First-principles data

Ag3Co4Ir in P3m1, no. 156, (11-20) surface, thickness t = 6.7 Å | HSE06 | total magnetic moment per atom 1.09 μB per atom
Ga6FeY2, (111)-oriented film, ~15 Å thick, indexed on the ordered crystal's axes, outermost Ga replaced by Zn | SOGGA | total magnetic moment per atom 0.21 μB per atom
NiTaO4 in I41md, (100) surface, 9.8 Å film | HSE06 (remark: doubtful: two programs disagree under PBEsol) | total magnetic moment per atom 0.17 μB per atom
Au3Pt2Cr3 in Cmmm, no. 65 | GGA-PBEsol (remark: not the ground state; doubtful: it relaxed to a cell whose proportions differ from the given one's by over 8%) | total magnetic moment per atom 1.41 μB per atom
CrAlCa2F10 in P-1, no. 2 | r²SCAN | total magnetic moment per atom 0.21 μB per atom
NiY2F8 in C2/m, no. 12, (110) surface, thickness t = 5.5 Å | HSE06 | total magnetic moment per atom 0.18 μB per atom
Sn2MnO2Cl2 in C2/m, no. 12, freestanding sheet, 1L nanosheet | HSE06 (remark: not the ground state) | total magnetic moment per atom 0.71 μB per atom
Ta5Mn4Fe in P4/mmm, (110) surface, 6.4 Å film | r²SCAN | total magnetic moment per atom 0.64 μB per atom
Co2Ir3Ru in P-1, no. 2 | GGA-PBEsol (remark: not the ground state) | total magnetic moment per atom 0.37 μB per atom
Co5Fe2Si in Pbam, no. 55, (100) surface, thickness t = 12.0 Å | r²SCAN | total magnetic moment per atom 1.73 μB per atom
Al3NiMn2 in P4/mmm, no. 123, (101) surface, thickness t = 8.0 Å | HSE06 | total magnetic moment per atom 1.16 μB per atom
Pd4Pt2Fe4CrMn in P-1, no. 2 | BEEF-vdW | total magnetic moment per atom 1.64 μB per atom
gadolinium diboride, (11-20)-oriented film, thickness ≈ 8 Å, Y substituted for the outermost Gd | HSE06 | total magnetic moment per atom 1.44 μB per atom
CoGdSi3 in I4mm, no. 107, (100) surface, thickness t = 6.0 Å | HSE06 | total magnetic moment per atom 1.58 μB per atom
Sn2Zn2Eu in P4/nmm, no. 129, (100) surface, thickness t = 9.1 Å | GGA-PBEsol | total magnetic moment per atom 1.38 μB per atom
CuDyAs2 in P4/nmm, no. 129 | r²SCAN | total magnetic moment per atom 1.22 μB per atom